Calculated properties

cementite-type Cr3C was studied in optB88-vdW (remark: doubtful: it includes the strain energy of another functional's geometry), where its ΔE_f equals -0.12 eV atom⁻¹.
Within DFT-LDA, InBAl2N4 [P3m1] (remark: doubtful: it includes the strain energy of another functional's geometry) is found to have a ΔE_f of -0.93 eV atom⁻¹.
Al6N5Sb [R3] was studied in WC (remark: doubtful: it includes the strain energy of another functional's geometry), where its ΔE_f equals -0.89 eV atom⁻¹.
In2Pb [Fm-3m] was studied in r²SCAN, where its ΔE_f equals 0.09 eV atom⁻¹.
KMoOsO6 [P-31c] was studied in r²SCAN, where its ΔE_f equals -1.68 eV atom⁻¹.
SrSnZr2O6 [R3] was studied in MACE-MPA-0 (machine-learned potential), where its ΔE_f equals -2.93 eV atom⁻¹.
Sc5Co4Ga [P4/mmm] was studied in GGA-PBEsol, where its ΔE_f equals -0.42 eV atom⁻¹.
Au5Pd [P4/mmm] was studied in GGA-PBEsol, where its ΔE_f equals -0.04 eV atom⁻¹.
NbS2 [Pa-3] was studied in DFT-LDA, where its ΔE_f equals -0.84 eV atom⁻¹. When NbS2 (phase not stated) is measured, the formation enthalpy is -356 kJ/mol (298.15 K).
Sr2ZrTiN4 [P4mm] was studied in PET-MAD-S 1.6 (machine-learned potential), where its ΔE_f equals -1.62 eV atom⁻¹.
Within SevenNet-0 (machine-learned potential), MgCoPtIn [P4/mmm] is found to have a ΔE_f of -0.30 eV atom⁻¹.
Within rVV10, PtTi [Pnma] (remark: doubtful: it includes the strain energy of another functional's geometry) is found to have a ΔE_f of -0.84 eV atom⁻¹.